CoNi$_{2}$Si$_{6}$ (I4/mmm), external pressure of 1.5 GPa / GGA-PBEsol / change in volume: -0.846 %
La2BiAlO6 (P4/mmm) / GGA-PBE (remark: doubtful: it includes the strain energy of another functional's geometry) / formation energy: -2.32 eV/atom
WPI (P$\bar{6}$m2), in the unit cell of WAsI / rev-vdW-DF2 / density of states within about 0.2 eV of the Fermi level: 0.828 states/eV per atom
CdSnO2 (P4/nmm), at 1.5 GPa / GGA-PBE / density of states within about 0.2 eV of the Fermi level: 0.198 states/eV per atom